Calculated properties

formula  space group  system  functional  result
LuScO3  Pnma  (100) surface, 5.6 Å film  HSE06  avg. NN distance r_NN 2.017 Å; vertical distance between the film's topmost and bottommost nuclei 4.506 Å; separation of the closest pair of atoms 1.967 Å
TiNb2Si2  P4/mbm  (100) surface, 10.0 Å film  r²SCAN  avg. NN distance r_NN 2.520 Å; vertical distance between the film's topmost and bottommost nuclei 8.591 Å; separation of the closest pair of atoms 2.412 Å
Cr2Mn  -  (0001) slab, thickness ≈ 12 Å, indexed as {111} in the underlying cubic cell, V substituted for the outermost Cr  PBEsol  avg. NN distance r_NN 2.337 Å; vertical height h between the lowest and highest atoms 11.08 Å; substituent–host NN distance in the slab 2.329 Å
RhZn  -  (110) slab, ~10 Å thick, outermost Rh replaced by Ag  PBEsol  avg. NN distance r_NN 2.560 Å; vertical height h between the lowest and highest atoms 8.587 Å; substituent–host NN distance in the slab 2.575 Å
Sr2CdAs2  Cmc21  (100) surface, 6.6 Å film  HSE06  avg. NN distance r_NN 2.808 Å; vertical distance between the film's topmost and bottommost nuclei 5.053 Å; separation of the closest pair of atoms 2.590 Å
K2AgVS4(010) slab  Fddd  film thickness 16.1 Å  HSE06  avg. NN distance r_NN 2.446 Å; vertical distance between the film's topmost and bottommost nuclei 15.39 Å; separation of the closest pair of atoms 2.130 Å
ScNbP(110) slab  Pnma  film thickness 9.4 Å  PBEsol  avg. NN distance r_NN 2.565 Å; vertical distance between the film's topmost and bottommost nuclei 8.789 Å; separation of the closest pair of atoms 2.440 Å
Ti2NbAl5  I4/mmm  (100) surface, 5.9 Å film  r²SCAN  avg. NN distance r_NN 2.750 Å; vertical distance between the film's topmost and bottommost nuclei 4.063 Å; separation of the closest pair of atoms 2.680 Å